Computed values

GGA-PBEsol run on Sr2Sc4SO7 (C2/m) finished: mh* (harmonic average over directions) = 0.534 m₀, energy of mixing ΔE_mix (reference states: SrSc₂O₄ and SrSc₂S₄, both in space group Cmcm) = 26.20 meV atom⁻¹
r2SCAN-L run on MgHg₂S₃ (#44) finished: mh* (harmonic average over directions) = 0.301 m₀
r2SCAN+D3(BJ)-ATM run on YScAl₂O₆ (#31) finished: mh* (harmonic average over directions) = 1.102 m₀, energy of mixing ΔE_mix (reference states: ScAlO₃ and YAlO₃, both in space group Pnma) = 15.56 meV atom⁻¹
PBEsol+D3 run on Mg₂CdHg₅S₈ (#121) finished: mh* (harmonic average over directions) = 0.204 m₀
r2SCAN+D3(BJ) run on Sr₂Zn₃O₅ (#71) finished: mh* (harmonic average over directions) = 1.272 m₀
r2SCAN+D3(BJ) run on Sb2S3 (P21/m) finished: mh* (harmonic average over directions) = 0.276 m₀
TASK run on Sr2HfTe4 (Pbam) finished: mh* (harmonic average over directions) = 0.433 m₀
r2SCAN+D3(BJ)-ATM run on Cs₂SrZn₂S₄ (#12) (remark: doubtful) finished: mh* (harmonic average over directions) = 0.961 m₀
vdW-DF run on In₂Al₃P₂As₃ (#5) finished: mh* (harmonic average over directions) = 0.246 m₀
LAK run on GaIn5P3Sb3 (Pmm2) finished: mh* (harmonic average over directions) = 0.228 m₀
optPBE-vdW run on Ta₂Co₂AlSb (#122) finished: mh* (harmonic average over directions) = 0.586 m₀
GGA-PBEsol run on CaMgSn₂O₆ (#146) (remark: doubtful) finished: mh* (harmonic average over directions) = 2.953 m₀